crystal & symmetry & case & method & remark & result & observed \\
\hline
C$_{10}$H$_{4}$Bi$_{2}$S$_{2}$ & P2$_{1}$/c, No. 14 & biaxial ε$_{∥}$ = -1%, (001) plane & HSE06+D3(BJ) & - & energy difference ΔE with respect to the unstrained lattice 0.710 meV/atom; direction-averaged in-plane stress σ$_{ip}$ (positive for tension) -0.859 GPa & - \\
Nb$_{2}$Si$_{2}$CGe$_{3}$ & Cmm2, No. 35 & - & r²SCAN & - & formation energy from the elements 0.3 eV per atom & - \\
Co3Pt2Cu & C2/m & -2.25% biaxial strain in the (001) plane, other dimensions held & EAM (force field) & - & energy difference ΔE with respect to the unstrained lattice 17.08 meV/atom; direction-averaged in-plane stress σ$_{ip}$ (positive for tension) -10.51 GPa & - \\
In$_{4}$HgPd & Imma, No. 74 & - & GGA-PBEsol & - & formation energy from the elements -0.2 eV per atom & - \\
Ca2SnO4 & I4/mmm & - & evGW0@r²SCAN & - & theoretical VBM–CBM gap 5.2 eV & Ca2SnO4 (Pbam): band gap = 5.05 eV \\
ZnHgSSe & P6$_{3}$mc, No. 186 & - & HSE & - & calculated density 6.377 g cm⁻³; ⟨d$_{NN}$⟩ 2.434 angstrom; cell parameter a 4.104 angstrom; lattice parameter c 13.46 angstrom; ⟨d⟩ from the Hg site to its 4 NNs 2.576 angstrom & - \\
Pt$_{2}$FeGe & Fm$\bar{3}$m, No. 225 & - & DFT-LDA & - & total magnetic moment per atom 0.7 μ_B/atom & - \\
K2TlPO4 & Imm2 & - & DD-RSH-CAM & - & theoretical VBM–CBM gap 6.7 eV & - \\
Mn$_{2}$KS$_{2}$ & I4/mmm, No. 139 & - & r²SCAN & doubtful & total magnetic moment per atom 0.9 μ_B/atom & - \\
Al$_{2}$AuPd & P$\bar{3}$m1, No. 164 & - & EAM (force field) & - & volume 19 A^3/atom & - \\
Sn$_{2}$PbSrO$_{6}$ & P4/nbm, No. 125 & - & LMBJ & - & conduction-band effective mass 0.46 m0 & - \\
TlLa$_{2}$NaTe$_{4}$ & P2/m, No. 10 & - & HSE & - & theoretical direct band gap 1.926 eV; hole effective mass (harmonic mean over directions) 0.297 m0 & - \\
NiCO$_{3}$ & R$\bar{3}$c, No. 167 & +1% uniaxial deformation along [1$\bar{1}$00] & r²SCAN & not the ground state & total magnetic moment per atom 0.4 μ_B/atom & - \\
ZnPd$_{2}$MgSr & I$\bar{4}$m2, No. 119 & - & TM & - & volume 20 A^3/atom & - \\
VSi4C4Sn & Cm & - & GGA-PBEsol & - & calculated density 4.588 g cm⁻³; ⟨d$_{NN}$⟩ 1.929 angstrom; cell parameter a 11.32 angstrom; lattice constant b 3.142 angstrom; lattice parameter c 7.565 angstrom; β angle of the conventional unit cell 117.4 degrees & - \\
Cu$_{2}$Co$_{5}$Cr & I4/mmm, No. 139 & - & BEEF-vdW & doubtful & volume 11 A^3/atom & - \\
NbBi$_{2}$KS$_{6}$ & C2/m, No. 12 & - & HSE & - & theoretical direct band gap 1.342 eV & - \\
inverse perovskite InTi$_{3}$N & - & biaxial ε$_{∥}$ = +2%, (001) plane & r²SCAN & - & theoretical VBM–CBM gap 0.0 eV & - \\
Sn$_{2}$PbCo$_{3}$Ca$_{3}$ & Imm2, No. 44 & - & GGA-PBE & - & volume 22 A^3/atom & - \\
CS$_{2}$ & P4$_{2}$/mnm, No. 136 & under an applied pressure of 2 GPa & rVV10 & - & volume 22 A^3/atom & - \\
Fe$_{3}$Se$_{3}$S & R$\bar{3}$m, No. 166 & - & SevenNet-0 (machine-learned potential) & - & formation energy from the elements -0.2 eV per atom & - \\
W4RuRhAl6 & P-3m1 & - & r²SCAN & - & calculated density 10.65 g cm⁻³; ⟨d$_{NN}$⟩ 2.533 angstrom; cell parameter a 5.073 angstrom; lattice parameter c 7.701 angstrom; ⟨d⟩ from the Ru site to its 6 NNs 2.441 angstrom & - \\
chalcopyrite CdGeP$_{2}$ & I$\bar{4}$2d, No. 122 & biaxial ε$_{∥}$ = +3%, (001) plane & HSE & - & perpendicular strain ε$_{⊥}$ along the (001) normal -3.531 % & - \\
ZnRhCa$_{2}$O$_{6}$ & C2/m, No. 12 & - & HSE & - & total magnetic moment per atom 0.3 μ_B/atom & - \\
IrBa$_{2}$O$_{4}$ & P2/m, No. 10 & - & GGA-PBEsol & - & total magnetic moment per atom 0.1 μ_B/atom & - \\
Be$_{2}$SrNa$_{2}$F$_{8}$ & R$\bar{3}$m, No. 166 & shear strain of +1.2% between the [11$\bar{2}$0] and [1$\bar{1}$00] directions & DD-PBE0 & - & theoretical VBM–CBM gap 13.1 eV & - \\
PtTe & R$\bar{3}$m, No. 166 & shear strain of +1.5% between the [11$\bar{2}$0] and [1$\bar{1}$00] directions & r²SCAN+D3(BJ) & - & ⟨d$_{NN}$⟩ 2.595 angstrom; min. Te–1NN distance 2.595 angstrom; maximum first-shell bond length around tellurium 2.598 angstrom & - \\
AuRuTi$_{4}$ & P4/mmm, No. 123 & +3.6% uniaxial deformation along [001] & MS-PBEl & - & 589 nm reflectivity 58.06 %; real part of the complex refractive index at 589 nm 3.710; k (589 nm) 3.633; real part of the complex refractive index at 193 nm 1.129; k (193 nm) 2.353 & - \\
SiH3Br & Cmc21 & - & rVV10 & - & formation energy from the elements -0.3 eV per atom & - \\
Ru$_{5}$Cu$_{2}$Ag & Cm, No. 8 & - & GGA-PBEsol & - & volume 13 A^3/atom & - \\
ZnPd$_{2}$Pt$_{5}$ & I4/mmm, No. 139 & biaxial ε$_{∥}$ = -1.2%, (100) plane & PET-OMAD-S (machine-learned potential) & - & volume 15 A^3/atom & - \\
Zr2PtS6 & P-31m & +2% biaxial strain in the (0001) plane & rev-vdW-DF2 & - & median of the optical transition energies 3.011 eV; energy difference ΔE with respect to the unstrained lattice 6.160 meV/atom; direction-averaged in-plane stress σ$_{ip}$ (positive for tension) 2.312 GPa & - \\